First-principles data

orthorhombic NbLaO4 [Cmc21, orthorhombic]
functional: GGA-PBEsol
largest normal-mode wavenumber at the simulation cell's Brillouin-zone center: 791.5 cm^-1

triclinic Rh3CoTa2 [P-1, triclinic]
functional: SevenNet-0 (machine-learned potential)
largest normal-mode wavenumber at the simulation cell's Brillouin-zone center: 188.0 cm^-1
energy of mixing ΔE_mix (reference states: TaRh2 and TaCo2, both in space group C2/m): 53.15 meV atom⁻¹

orthorhombic GeS2 [Pna21, orthorhombic]
functional: GGA-PBEsol
largest normal-mode wavenumber at the simulation cell's Brillouin-zone center: 408.0 cm^-1

trigonal VZrBr6 [P-31m, trigonal], pressurized to 3 GPa
functional: rVV10
largest normal-mode wavenumber at the simulation cell's Brillouin-zone center: 276.1 cm^-1
maximum local spin moment: 2.330 Bohr magnetons

monoclinic NbLuO4 [P2/c, monoclinic]
functional: r²SCAN
largest normal-mode wavenumber at the simulation cell's Brillouin-zone center: 806.7 cm^-1

monoclinic BiAu2K3CsSb [Pm, monoclinic]
functional: r2SCAN+D4
largest normal-mode wavenumber at the simulation cell's Brillouin-zone center: 170.9 cm^-1

rock-salt BaSe [Fm-3m]
functional: r²SCAN
largest normal-mode wavenumber at the simulation cell's Brillouin-zone center: 106.7 cm^-1

orthorhombic Al2CaS4 [Cccm, orthorhombic]
functional: r²SCAN
largest normal-mode wavenumber at the simulation cell's Brillouin-zone center: 525.4 cm^-1